Calculated properties

At the ωB97X-D3(BJ) level, the transition structure for formation of ZrHF3 and SiF(CH3)3 via gas-phase ligand exchange of ZrF4 with SiH(CH3)3 (on the singlet potential energy surface) shows a r(Zr–F) for the bond being broken of 2.12 angstrom, a Zr–F Mayer BO (bond being broken) of 0.42, a r(Si–H) for the bond being broken of 1.74 angstrom, a Si–H Mayer BO (bond being broken) of 0.42, a Zr···H separation in the nascent bond of 1.95 angstrom and a forming-bond Zr-H Mayer BO of 0.49.